formula, space group, case, method, surface energy γ [J m⁻²]
L10 PtNi, P4/mmm, "(110) face, 11.5 Å slab", SevenNet-l3i5 (machine-learned potential), 1.95
Ag3Au, Pmmn, "(001) face, 10.0 Å slab", PET-OMat-S (machine-learned potential), 0.74
Ru5Si3, Pbam, "(100) face, 7.8 Å slab", PET-OMat-S (machine-learned potential), 2.41
C14 Laves phase CaLi2, P63/mmc, "(10-10) surface, 10.6 Å film", PET-MAD-S 1.6 (machine-learned potential), 0.53